Calculated properties

Compound & Case & Functional & Remark & Result \\
\hline
4H-carborundum & substitutional Ge on the Si site neighboring substitutional Be on the Si site, 4H polytype, charge -2, on the Si site with 4 C at 1.89 to 1.90 Å, atom: Be with 4 C at 1.87 to 1.92 Å, part of the defect & r2SCAN ΔSCF & such values missed their lab check, which had only other elements & core-level Be 1s binding-energy shift (relative to Be on Si's site at charge -2) -0.07 eV \\
h-boron nitride & N-site vacancy neighboring substitutional Be on the B site, at the measured lattice, charge -2, atom: Be with 2 N at 1.60 Å and 2 B at 2.10 Å, part of the defect & r2SCAN ΔSCF & such values missed their lab check, which had only other elements & core-level Be 1s binding-energy shift (relative to Be on B's site at charge -1) 0.13 eV \\